{"compound": "tetragonal Nb₂NiRuSn₂", "space_group": "No. 122", "method": "r2SCAN", "rms displacement along one axis at 0 K (Nb) [Å]": 0.034, "rms displacement along one axis at 0 K (Ni) [Å]": 0.039, "rms displacement along one axis at 0 K (Ru) [Å]": 0.032, "rms displacement along one axis at 0 K (Sn) [Å]": 0.033}
{"compound": "tetragonal Sr₂FeAlO₆", "space_group": "No. 123", "method": "r2SCAN+U", "rms displacement along one axis at 298 K (Sr) [Å]": 0.072, "rms displacement along one axis at 298 K (Fe) [Å]": 0.053, "rms displacement along one axis at 298 K (Al) [Å]": 0.062, "rms displacement along one axis at 298 K (O) [Å]": 0.079}